At the MACE-MPA-0 (machine-learned potential) level, Ta5P6 in P63/mcm (+2.25% biaxial strain in the (10-10) plane, other dimensions held) shows a strain energy of 14.14 meV/atom and a mean in-plane stress (negative in compression) of 5.861 GPa.
According to PBEsol+D3(BJ), InAlSb2 in P-4m2 has an average volume per atom of 30.6 Å3/atom.
According to PBEsol, double perovskite strontium zinc tungstate in P2₁/c, No. 14 (-0.75% uniaxial strain parallel to [010]) has a strain energy of 0.385 meV/atom and a uniaxial stress (tension positive) of -1.183 GPa.
At the SevenNet-0 (machine-learned potential) level, PtCuAl₂ in P3m1, No. 156 (remark: without LO-TO splitting) shows a highest phonon wavenumber at q = 0 (without LO–TO splitting) of 405 cm^-1.
According to PBE, WTiC in R3m, No. 160 (with the lattice vectors of ZrTiC) has a density of states within about 0.2 eV of the Fermi energy of 0.664 states/eV per atom, a mean Fermi velocity ⟨vF⟩ of 2.474 10⁵ m/s, a ħω_p (directional average) of 2.657 eV, a Drude plasma frequency for light polarized in the basal plane of 2.515 eV, a free-carrier plasma energy in the c direction of 2.920 eV and a directionally averaged resistivity–mean free path product of 18.01 10⁻¹⁶ Ω m².
According to PBE, Ag2CeAs2 in P-3m1 has an average volume per atom of 22.4 Å3/atom.
According to CHGNet 0.3.0 (machine-learned potential), SnSi₃Ge₄ in P4̄3m, No. 215 (biaxial ε∥ = -2.25%, (111) plane) has a strain energy of 3.576 meV/atom and a mean in-plane stress (negative in compression) of -1.165 GPa.
According to LDA, full-Heusler Ni₂MnSn (biaxial ε∥ = +0.8%, (111) plane) has a density of states within about 0.2 eV of the Fermi energy of 0.700 states/eV per atom, a mean Fermi velocity ⟨vF⟩ of 4.034 10⁵ m/s, a near-EF spin polarization of -30.86 %, a largest local spin magnetic moment μ_spin of 3.228 Bohr magnetons, a strain energy of 1.651 meV/atom and a mean in-plane stress (negative in compression) of 2.678 GPa.